Within HSE06@PBE, ordered Mg0.5Hg0.5Se (#160) ((0001) plane strained biaxially by +0.8%) is found to have a theoretical band gap of 0.9 eV.

CuAu-ordered In0.5Ga0.5Sb (+1.2% [100] uniaxial strain) was studied in PBEsol, where its lattice constant c equals 6.289 Å, its density equals 5.602 g/cm³, its mean distance to the nearest neighbour equals 2.710 Å, its shortest distance from Sb to its first shell of neighbours equals 2.677 Å, its longest distance from Sb to its first shell of neighbours equals 2.807 Å and its mean transverse strain equals -0.330 %.

RbO4Cl (#216) (under biaxial strain of +2.4% in the (001) plane, other dimensions fixed) was studied in PET-OMAD-S (machine-learned potential), where its energy relative to the unstrained cell equals 1.606 meV/atom and its mean in-plane stress, positive in tension equals 0.530 GPa.

Within PW91, Li8VO6 (#148) ((0001) plane strained biaxially by +0.75%) is found to have a largest spin moment on one atom of 0.941 μB.

MnCo2 (#164) (at 2.5 GPa) was studied in PET-OMAD-S (machine-learned potential) (remark: without LO-TO splitting), where its highest zone-center phonon equals 326 cm-1.

Within optB88-vdW, ZrNbCrN3 (#44) (with the lattice vectors of TaNbCrN3) is found to have a magnetic moment of 0.3 μB/atom.

Within PBE, ordered Cd0.75Hg0.25O (#123) (with the lattice vectors of MnCd3O4) is found to have a density of states within about 0.4 eV of the Fermi level of 0.087 states/eV per atom.

Within PBE, cubic perovskite PbTiO3 (Pmmm initial structure) (remark: doubtful: it includes the strain energy of another functional's geometry) is found to have an energy relative to the Pm-3m structure of -0.04 meV/atom.

Within HSE06@PBE, inverse spinel MgGa2O4 (#74) is found to have a theoretical band gap of 4.5 eV.

Within SevenNet-0 (machine-learned potential), LiHgC12 (#191) is found to have a volume of 14 Å³/atom.

Within PBE, an isolated sheet of MoSSe is found to have a mean distance to the nearest neighbour of 2.452 Å, a height between the outermost atoms of 3.420 Å, a lattice constant a of 3.251 Å, a lattice constant b of 16.87 Å and a mean distance from the Mo site to its 6 nearest neighbours of 2.478 Å.

Within PBEsol, La3Pb (Pm-3m) is found to have a Poisson's ratio (Hill average) of 0.276, a longitudinal speed of sound in a polycrystal of 3.071 km/s, a transverse speed of sound in a polycrystal of 1.709 km/s and an elastic Debye temperature of 180.5 K.

Experimentally, CdSnAs2 (I-42d) has a formation enthalpy of -60.7 kJ/mol. Within PET-OMat-S (machine-learned potential), chalcopyrite CdSnAs2 is found to have a formation energy of -0.1 eV/atom.

An isolated sheet of ordered W0.5Mo0.5Te2 (under an in-plane biaxial strain of +0.8%) was studied in PBEsol, where its lowest optical phonon at the zone centre (negative if imaginary) equals 72.45 cm⁻¹.

Ti3V3Al2C4 (#156) was studied in MACE-MPA-0 (machine-learned potential), where its volume equals 12 Å³/atom.

Within r2SCAN, W2TiVO8 (Immm) (+2.4% biaxial strain in the (001) plane, other dimensions held) (remark: not the ground state) is found to have a density of states within about 0.4 eV of the Fermi level of 0.269 states/eV per atom, a spin polarisation near the Fermi level of 56.01 % and a largest spin moment on one atom of 1.593 μB.